First-principles data

| crystal | space group | system | method | remark | result |
|---|---|---|---|---|---|
| MgPbSn4Se5S | Pm | - | MACE-MPA-0 (machine-learned potential) | - | formation energy -0.57 eV per atom |
| K3LuBrCl5 | P1 | - | HISS | - | K_0 15 GPa |
| ordered In0.5AlGa0.5O3 | Cm | - | SevenNet-0 (machine-learned potential) | - | mean atomic volume 11.2 A^3/atom |
| InScSeTe2 | R-3m | - | r2SCAN+rVV10 | - | formation energy -0.97 eV per atom |
| CdPt2In | Pmm2 | - | HSE06 | - | formation energy -0.53 eV per atom |
| CsInS2 (cesium indium sulfide) | C2/c | with the lattice vectors of CsGaS2 | PBEsol | - | computed direct gap E_g,dir 2.505 eV |
| ordered Cd0.2Zn0.8O | I-4m2 | - | HSE06 | - | mean atomic volume 12.7 A^3/atom |
| MnAlSi (manganese aluminum silicide) | I4mm | - | LDA+SOC | doubtful | electron effective mass m* 0.96 mₑ |